crystal	symmetry	theory	highest Mn on-site moment magnitude within atom-centered spheres [μ_B]
SrCa7Mn6Ti2O23	#1	HSE06 hybrid DFT	3.21